{"compound": "decomposition of surface-bound RhCl(CO)₂ to surface-bound Rh(CO)₂ and Cl on Rh(111) already carrying 6.0 Cl adatoms per nm²", "system": "1.01 nm² surface supercell", "method": "harmonic transition-state theory on optB88-vdW//rev-vdW-DF2", "remark": "the same calculation in rev-vdW-DF2 missed its lab check on clean surfaces' barriers; any barrier to entering the layer is left out; no saddle, and the path may rise further; may be too fast, as any rise to the separated fragments isn't counted", "common logarithm of the reaction probability per surface collision from the gas phase at 300 °C, layer blocking not included": -3.7}
{"compound": "AlH₂Cl* → AlHCl* + H* on Ir(111)", "method": "harmonic transition-state theory on optB88-vdW//rev-vdW-DF2", "remark": "the same calculation in rev-vdW-DF2 missed its lab check on barriers", "log10 of the reaction probability per incident gas molecule at 300 °C": 0.0}
{"compound": "the reaction SiH4* → SiH3* + H* on Ru(0001) precovered with 11.8 Si per nm²", "system": "1.02 nm² cell", "method": "harmonic transition-state theory on RPBE//rev-vdW-DF2", "remark": "the layer has a lower arrangement that the search missed", "log10 of the reaction probability per incident gas molecule at 300 °C": -5.7}
{"compound": "reaction MoCp(CO)2(NO)* → MoCp(CO)(NO)* + CO* on Mo(110) precovered with 11.4 O per nm²", "system": "1.75 nm² surface supercell", "method": "harmonic transition-state theory on r2SCAN+rVV10//rev-vdW-DF2", "remark": "the same calculation in rev-vdW-DF2 missed its lab check on clean surfaces' barriers; the layer has a lower arrangement that the search missed; the barrier may be too high, as the path starts above the reactants' lowest state; the layer rearranges into a higher form than its reference, and a lower one may exist", "common logarithm of the reaction probability per surface collision from the gas phase at 300 °C, layer blocking not included": 0.0}
{"compound": "reaction Cu(hfac)(vtms)* → Cu(hfac)* + vtms* on Al-terminated θ-CuAl2(001) precovered with 15.9 Al per nm²", "system": "1.83 nm² cell, hfac: hexafluoroacetylacetonate, vtms: vinyltrimethylsilane, SiC5H12", "method": "harmonic transition-state theory on optB88-vdW//rev-vdW-DF2", "remark": "the same calculation in rev-vdW-DF2 missed its lab check on clean surfaces' barriers; the surface itself rearranges; only an estimate, as no saddle converged; may be too fast, as any rise to the separated fragments isn't counted; further bonds break past the saddle", "log10 of the reaction probability per incident gas molecule at 300 °C": 0.0}
{"compound": "TiBr₄* → TiBr₃* + Br* on Si-terminated C54-TiSi₂(111) with 17.6 Ti/nm² preadsorbed", "system": "1.36 nm² surface supercell", "method": "harmonic transition-state theory on rev-vdW-DF2", "remark": "this method missed its lab check on clean surfaces' barriers; may be too fast, as any rise to the separated fragments isn't counted", "log10 of the reaction probability per incident gas molecule at 300 °C": 0.0}